Calculated properties

a Si dangling bond (backed by three C) with N in place of the Si near the interface of SiO2 on the polar faces of 4H-SiC (model 2), 0.8 Å into the 4H-SiC from interface 1, the Si face, (0001), of 4H-SiC against SiO2 / HSE06 (remark: one site in one model; this method missed its lab check) / thermodynamic transition level ε(+1/0) relative to the 4H-SiC valence band maximum: 0.80 eV
V_Si near the Al2O3/4H-SiC(0001) interface, Al2O3/4H-SiC(0001) (Si-face), interface 1, depth 0.8 Å in the 4H-SiC, coordinated by 3 C + 1 O / HISS (remark: one site in one model; the defect moves or rebonds away from this site; not converged with the cell's size; the same calculation in HSE06 missed its lab check) / thermodynamic transition level ε(+2/-4) relative to the 4H-SiC valence band maximum: 1.90 eV